Calculated properties

PBE0-D3(BJ)//ωB97X-D3(BJ) gives dissociative ionization of gas-phase GeHBr by electron impact to give GeH⁺ + Br + 2e⁻ (remark: not checked against measurements) a thermochemical threshold energy at 0 K of 11.34 eV. CCSD(T)//ωB97X-D3(BJ) predicts that the gas-phase electron-impact dissociative ionization e + SiCl(NH$_{2}$) → SiCl⁺ + NH$_{2}$ + 2e (remark: not checked against measurements) has a thermochemical threshold energy at 0 K of 11.79 eV. ωB97M-V//ωB97X-D3(BJ) gives the gas-phase dissociative ionization e⁻ + C2F5Cl → CF2ClCF2 + F⁺ + 2 e⁻ (parent molecule: chloropentafluoroethane) a thermochemical threshold energy at 0 K of 22.75 eV. r2SCAN-D4//ωB97X-D3(BJ) gives the gas-phase dissociative ionization e⁻ + Se(iPr)2 → Se(iPr) + iPr⁺ + 2 e⁻ (remark: not checked against measurements) a thermochemical threshold energy at 0 K of 9.74 eV. r2SCAN-D4//ωB97X-D3(BJ) predicts that the reaction GaOCl(g) + e⁻ → GaCl⁻(g) + O(g) (remark: not checked against measurements) has a thermochemical threshold energy at 0 K of 2.92 eV. r2SCAN-D4//ωB97X-D3(BJ) predicts that the gas-phase dissociative ionization e⁻ + SH(OiPr) → SH⁺ + OiPr + 2 e⁻ (remark: not checked against measurements) has a thermochemical threshold energy at 0 K of 12.76 eV. B2GP-PLYP-D3(BJ)//ωB97X-D3(BJ) gives the gas-phase dissociative ionization e⁻ + TaF4(NHtBu) → TaF4 + NHtBu⁺ (rearranged) + 2 e⁻ (remark: not checked against measurements) a thermochemical threshold energy at 0 K of 9.10 eV. ωB97M-V//ωB97X-D3(BJ) gives the gas-phase ion-pair formation e⁻ + TiH(NHMe)3 → TiH(NHMe)2⁻ + NHMe⁺ (rearranged) + e⁻ (remark: not checked against measurements) a thermochemical threshold energy at 0 K of 9.20 eV. PBE0-D3(BJ)//ωB97X-D3(BJ) predicts that the gas-phase dissociative electron attachment e⁻ + MoCl5(SMe) → MoCl5⁻ + SMe (remark: not checked against measurements) has a thermochemical threshold energy at 0 K of -3.25 eV. ωB97M-V//ωB97X-D3(BJ) gives the reaction TiCl$_{3}$(OH)(g) + e⁻ → TiCl$_{2}$(OH)⁻(g) + Cl(g) (remark: not checked against measurements; unsure, as CCSD(T) disagrees; a structure keeps a stray imaginary mode) a thermochemical threshold energy at 0 K of 2.26 eV. B2GP-PLYP-D3(BJ)//ωB97X-D3(BJ) gives the gas-phase dissociative electron attachment e⁻ + BMe2Et → BMeEt + CH3⁻ (remark: not checked against measurements) a thermochemical threshold energy at 0 K of 4.35 eV. CCSD(T)//ωB97X-D3(BJ) gives the gas-phase dissociative electron attachment e⁻ + SeEtCl → SeEt + Cl⁻ (remark: not checked against measurements) a thermochemical threshold energy at 0 K of -0.88 eV.